DFT results

With HSE06 ΔSCF, we obtain for a Si atom (bonded to 4 Si at 2.35 to 2.37 Å; 2.9 Å from the defect's centre; 7.6 Å into the Si0.75Ge0.25 from the interface) at interstitial H (charge -1; 7.7 Å into the Si0.75Ge0.25 from the interface) in a stack of commensurate Si on Si0.75Ge0.25(001) (remark: atoms' shifts narrowly missed their lab check; one small model of the interface; the frozen core made Si's shifts 12% too large in test molecules) a core-level Si 2p binding-energy shift (relative to the same atom without the defect) of -0.29 eV.